Computed values

Ga2Al5P4As3 in R3m, rhombohedral, +1.5% biaxial strain in the (10-10) plane; PET-OMAD-S (machine-learned potential); energy difference ΔE with respect to the unstrained lattice 4.185 meV/atom; average in-plane normal stress (+ tensile, − compressive) 2.097 GPa
α-CF4 in C2/c, +1.5% biaxial strain in the (001) plane; r2SCAN+rVV10; energy difference ΔE with respect to the unstrained lattice 0.349 meV/atom; average in-plane normal stress (+ tensile, − compressive) 0.290 GPa
Be2Zn3S5 in R3m, rhombohedral, +1.2% uniaxial strain along [0001]; DFT (PBEsol); energy difference ΔE with respect to the unstrained lattice 1.065 meV/atom; applied uniaxial stress (σ > 0 for tension) 1.767 GPa
Y2Cu2In in P4/mbm, tetragonal, +2.4% uniaxial strain along [110]; PET-MAD-S 1.6 (machine-learned potential); energy difference ΔE with respect to the unstrained lattice 2.670 meV/atom; applied uniaxial stress (σ > 0 for tension) 1.719 GPa
FePt3Ni8 in P2/m, monoclinic, +3% biaxial strain in the (100) plane, other dimensions held; EAM (force field); energy difference ΔE with respect to the unstrained lattice 26.22 meV/atom; average in-plane normal stress (+ tensile, − compressive) 11.13 GPa
Cu2HgSnSe2S2 in Fmm2, +1.6% biaxial strain in the (001) plane, other dimensions held; r2SCAN meta-GGA; energy difference ΔE with respect to the unstrained lattice 4.560 meV/atom; average in-plane normal stress (+ tensile, − compressive) 2.089 GPa
ordered CdS0.5Se0.5 in R-3m, rhombohedral, +1.5% shear strain between [1-100] and [11-20]; SOGGA; energy difference ΔE with respect to the unstrained lattice 0.429 meV/atom; shear stress component 0.451 GPa
beta-PbO2 in P4_2/mnm, tetragonal, +0.5% biaxial strain in the (110) plane; DFT (PBEsol); energy difference ΔE with respect to the unstrained lattice 0.730 meV/atom; average in-plane normal stress (+ tensile, − compressive) 1.747 GPa